Compound & Case & Method & Remark & ΔV$_{vac}$ relative to the unmodified surface, referenced to the bulk-like potential in the slab interior [eV] \\
\hline
SnO$_2$(110) (rutile, fluorinated, initial terminal F: 4.7 nm⁻², initial bridging F: 4.7 nm⁻², HF adsorbed: 3.1 nm⁻²) & 1.29 nm² cell & RPBE//r2SCAN+rVV10 & a rebuilt layer, which a real surface needn't reach; sensitive to the slab's thickness & -0.06 \\
initially bare AlN(10-10), after adsorbing 2.2 HBr per nm² & 0.93 nm² cell & r2SCAN+rVV10 & - & 0.99 \\
reconstructed fluorinated monoclinic ZrO$_2$($\bar{1}$11) surface bearing F, after adsorption of 3.0 HF/nm² & 1.33 nm² cell & RPBE//r2SCAN+rVV10 & a rebuilt layer, which a real surface needn't reach & -0.06 \\
Si(111), with one Cl on each top Si atom, after replacing 5.2 Cl per nm² by F & 1.15 nm² cell & RPBE//r2SCAN+rVV10 & r2SCAN+rVV10 missed its lab check on level shifts & 0.46 \\
amorphous HfO$_2$ with an initial OH coverage of 6.7 nm⁻², after substitution of 3.3 OH/nm² by F & 1.20 nm² cell & r2SCAN+rVV10 & a rebuilt layer, which a real surface needn't reach; one patch of a glass that a learned potential made & 1.16 \\
initially bare Si0.5Ge0.5(100), with buckled dimers (p(2×2)), after adsorbing 3.3 HF per nm² & 1.23 nm² cell & RPBE//r2SCAN+rVV10 & one random arrangement of the alloy; r2SCAN+rVV10 missed its lab check on level shifts & 0.47 \\
hydroxylated (001) surface of anatase TiO$_2$, carrying 4.7 terminal OH per nm², with 1.6 HF per nm² adsorbed & 1.28 nm² cell & rev-vdW-DF2//r2SCAN+rVV10 & a rebuilt layer, which a real surface needn't reach & -0.33 \\
fluorinated bixbyite In$_2$O$_3$ (111) surface, 3.4 bridging fluorine atoms per nm², after replacing 1.7 O per nm² by 2 F each & 1.78 nm² cell & RPBE//r2SCAN+rVV10 & - & 0.22 \\